harmonic transition-state theory on RPBE//rev-vdW-DF2 predicts that the reaction Ni(cyclo[CCHCHCHCH])* → Ni* + cyclo[CCHCHCHCH]* on Ni/Si-terminated NiSi(010) (axes b < a < c) (remark: the saddle has no imaginary mode on a rigid slab) has a base-10 logarithm of the forward reaction rate constant in s⁻¹ at 200 °C of 6.8, a base-10 logarithm of the forward reaction rate constant in s⁻¹ at 300 °C of 7.9, a base-10 logarithm of the forward reaction rate constant in s⁻¹ at 400 °C of 8.6 and a log₁₀(k_−1/s⁻¹), reverse step, per site with θ = 1 for each reacting adsorbate, T = 300 °C of 7.7.